DFT results

Sr-substituted polar orthorhombic HfO₂ with Sr on 3.12% of cation sites and 1.56% of the O sites vacant to compensate it, clamped to the polar phase's (111) plane at -1% biaxial strain, in its own lowest orientation, one quasi-random Hf31SrO63 cell by DFT (r2SCAN) (remark: not checked against measurements) → smallest pseudocubic lattice constant 5.017 Å, middle pseudocubic lattice parameter 5.066 Å, longest pseudocubic axis 5.235 Å
Al:Hf₀.₅Zr₀.₅O₂ in the antipolar Pbca phase, 6.25 cation% Al, with compensating V_O on 1.56% of O sites, clamped to the polar phase's (001) plane at +3% biaxial strain, in its own lowest orientation, one quasi-random Hf15Zr15Al2O63 cell by DFT (LDA) (remark: not checked against measurements) → smallest pseudocubic lattice constant 4.830 Å, middle pseudocubic lattice parameter 5.127 Å, longest pseudocubic axis 5.334 Å
Y-substituted polar orthorhombic Hf₀.₅Zr₀.₅O₂ with Y on 6.25% of cation sites and 1.56% of the O sites vacant to compensate it, clamped to the polar phase's (001) plane at -2% biaxial strain, in its own lowest orientation, one quasi-random Hf15Zr15Y2O63 cell by DFT (LDA) (remark: not checked against measurements) → smallest pseudocubic lattice constant 4.912 Å, middle pseudocubic lattice parameter 5.103 Å, longest pseudocubic axis 5.232 Å
P21/c Hf₀.₅Zr₀.₅O₂ with 6.25% of the cations replaced by Ce, stress-free, one quasi-random Hf15Zr15Ce2O64 cell by r²SCAN+rVV10 → smallest pseudocubic lattice constant 5.138 Å, middle pseudocubic lattice parameter 5.230 Å, longest pseudocubic axis 5.299 Å
HfO₂:Gd,Ta (12.5 and 12.5 cat%, respectively) in the monoclinic P21/c phase, stress-free, one quasi-random Hf24Gd4Ta4O64 cell by hybrid DFT (HSE06) (remark: not checked against measurements) → smallest pseudocubic lattice constant 5.155 Å, middle pseudocubic lattice parameter 5.208 Å, longest pseudocubic axis 5.331 Å
antipolar orthorhombic (Pbca) HfO2 with Si on 6.25% of the cation sites, with the dopants filling adjacent cation planes in turn, normal to the polar phase's c axis, stress-free, Hf30Si2O64 cell by r²SCAN+rVV10 (remark: not checked against measurements) → smallest pseudocubic lattice constant 4.985 Å, middle pseudocubic lattice parameter 5.043 Å, longest pseudocubic axis 5.233 Å
O-deficient orthorhombic Pca2_1 HfO₂ with uncompensated vacancies on 1.56% of the O sites, clamped to the polar phase's (111) plane at 0% biaxial strain, in its own lowest orientation, Hf32O63 cell by r²SCAN+rVV10 (remark: not checked against measurements) → smallest pseudocubic lattice constant 5.016 Å, middle pseudocubic lattice parameter 5.035 Å, longest pseudocubic axis 5.229 Å
monoclinic (P21/c) ZrO2 with Al on 12.5% of the cation sites and compensating vacancies on 3.12% of the O sites, with the dopants filling adjacent cation planes in turn, normal to the polar phase's a axis, stress-free, Zr28Al4O62 cell by hybrid DFT (HSE06) (remark: not checked against measurements) → smallest pseudocubic lattice constant 5.135 Å, middle pseudocubic lattice parameter 5.137 Å, longest pseudocubic axis 5.291 Å
antipolar orthorhombic (Pbca) ZrO2 with Gd on 6.25% of the cation sites and compensating vacancies on 1.56% of the O sites, clamped to the polar phase's (001) plane at -2% biaxial strain, in its own lowest orientation, one quasi-random Zr30Gd2O63 cell by DFT (r2SCAN) (remark: not checked against measurements) → smallest pseudocubic lattice constant 4.997 Å, middle pseudocubic lattice parameter 5.186 Å, longest pseudocubic axis 5.297 Å
P21/c ZrO₂ with 6.25% of the cations replaced by Ti, clamped to the polar phase's (111) plane at 0% biaxial strain, in its own lowest orientation, one quasi-random Zr30Ti2O64 cell by DFT (LDA) (remark: not checked against measurements; the monoclinic phase is strongly distorted) → smallest pseudocubic lattice constant 5.026 Å, middle pseudocubic lattice parameter 5.130 Å, longest pseudocubic axis 5.332 Å
HfO₂ with the monoclinic P21/c structure, Co acceptors on 9.38% of the cation sublattice, O-site vacancies (4.69%) providing charge compensation, stress-free, one quasi-random Hf29Co3O61 cell by DFT-PBEsol (remark: not checked against measurements) → smallest pseudocubic lattice constant 5.105 Å, middle pseudocubic lattice parameter 5.124 Å, longest pseudocubic axis 5.273 Å
HfO₂ with the monoclinic P21/c structure, Cd acceptors on 6.25% of the cation sublattice, O-site vacancies (3.12%) providing charge compensation, stress-free, one quasi-random Hf30Cd2O62 cell by DFT (r2SCAN) (remark: not checked against measurements) → smallest pseudocubic lattice constant 5.135 Å, middle pseudocubic lattice parameter 5.167 Å, longest pseudocubic axis 5.317 Å
tetragonal (P42/nmc) ZrO2 with Fe on 6.25% of the cation sites and compensating vacancies on 1.56% of the O sites, stress-free, one quasi-random Zr30Fe2O63 cell by r²SCAN+rVV10 (remark: not checked against measurements) → smallest pseudocubic lattice constant 5.076 Å, middle pseudocubic lattice parameter 5.078 Å, longest pseudocubic axis 5.186 Å
tetragonal (P42/nmc) phase of ZrO₂ doped with Sr on 9.38% of cation sites, with 4.69% of the O sites vacant for charge compensation, stress-free, one quasi-random Zr29Sr3O61 cell by hybrid DFT (HSE06) (remark: not checked against measurements; the tetragonal cell is distorted, and is tetragonal only on average; nearer to cubic than to tetragonal) → smallest pseudocubic lattice constant 5.135 Å, middle pseudocubic lattice parameter 5.152 Å, longest pseudocubic axis 5.164 Å
Ce-doped antipolar orthorhombic Pbca ZrO₂ with 6.25% of the cation sites occupied by Ce, clamped to the polar phase's (111) plane at +3% biaxial strain, in its own lowest orientation, one quasi-random Zr30Ce2O64 cell by DFT (r2SCAN) (remark: not checked against measurements) → smallest pseudocubic lattice constant 5.153 Å, middle pseudocubic lattice parameter 5.177 Å, longest pseudocubic axis 5.351 Å
monoclinic (P21/c) ZrO2 with Ge on 3.12% of the cation sites and uncompensated vacancies on 1.56% of the O sites, stress-free, one quasi-random Zr31GeO63 cell by DFT (r2SCAN) (remark: not checked against measurements) → smallest pseudocubic lattice constant 5.150 Å, middle pseudocubic lattice parameter 5.232 Å, longest pseudocubic axis 5.337 Å
tetragonal (P42/nmc) phase of Hf₀.₅Zr₀.₅O₂ doped with Sc on 12.5% of cation sites, with 3.12% of the O sites vacant for charge compensation, clamped to the polar phase's (001) plane at -2% biaxial strain, in its own lowest orientation, one quasi-random Hf14Zr14Sc4O62 cell by DFT (r2SCAN) (remark: not checked against measurements; the tetragonal cell is distorted, and is tetragonal only on average) → smallest pseudocubic lattice constant 4.953 Å, middle pseudocubic lattice parameter 5.130 Å, longest pseudocubic axis 5.197 Å
monoclinic (P21/c) ZrO2 with Al on 3.12% of the cation sites, Gd on 3.12% of the cation sites and compensating vacancies on 1.56% of the O sites, stress-free, one quasi-random Zr30AlGdO63 cell by DFT (r2SCAN) (remark: not checked against measurements) → smallest pseudocubic lattice constant 5.164 Å, middle pseudocubic lattice parameter 5.224 Å, longest pseudocubic axis 5.313 Å
centrosymmetric orthorhombic HfO₂ (Pbcn), clamped to the polar phase's (111) plane at +2% biaxial strain, in its own lowest orientation by r²SCAN+rVV10 (remark: not checked against measurements) → smallest pseudocubic lattice constant 4.996 Å, middle pseudocubic lattice parameter 5.179 Å, longest pseudocubic axis 5.539 Å
tetragonal (P42/nmc) ZrO₂ doped with 3.12 at.% Ti (cation basis), stress-free, one quasi-random Zr31TiO64 cell by hybrid DFT (HSE06) (remark: not checked against measurements) → smallest pseudocubic lattice constant 5.070 Å, middle pseudocubic lattice parameter 5.070 Å, longest pseudocubic axis 5.201 Å
antipolar orthorhombic Hf₀.₅Zr₀.₅O₂ (space group Pbca) in which yttrium and scandium substitute for 3.12% and 3.12% of the cations, respectively, and 1.56% of the oxygen sites are left empty to compensate, stress-free, one quasi-random Hf15Zr15YScO63 cell by DFT (r2SCAN) (remark: not checked against measurements) → smallest pseudocubic lattice constant 5.038 Å, middle pseudocubic lattice parameter 5.101 Å, longest pseudocubic axis 5.252 Å
Y-substituted polar orthorhombic ZrO₂ with Y on 6.25% of cation sites and 1.56% of the O sites vacant to compensate it, clamped to the polar phase's (001) plane at -1% biaxial strain, in its own lowest orientation, one quasi-random Zr30Y2O63 cell by DFT (r2SCAN) (remark: not checked against measurements) → smallest pseudocubic lattice constant 5.037 Å, middle pseudocubic lattice parameter 5.159 Å, longest pseudocubic axis 5.243 Å
t-phase (P42/nmc) HfO₂ with Y and Si dopants on 6.25% and 3.12% of the cation sites and compensating vacancies on 1.56% of the O sublattice, stress-free, one quasi-random Hf29Y2SiO63 cell by r²SCAN+rVV10 (remark: not checked against measurements) → smallest pseudocubic lattice constant 5.066 Å, middle pseudocubic lattice parameter 5.067 Å, longest pseudocubic axis 5.140 Å
Ba:Hf₀.₅Zr₀.₅O₂ in the antipolar Pbca phase, 9.38 cation% Ba, with compensating V_O on 4.69% of O sites, stress-free, one quasi-random Zr15Hf14Ba3O61 cell by DFT (r2SCAN) (remark: not checked against measurements) → smallest pseudocubic lattice constant 5.090 Å, middle pseudocubic lattice parameter 5.164 Å, longest pseudocubic axis 5.299 Å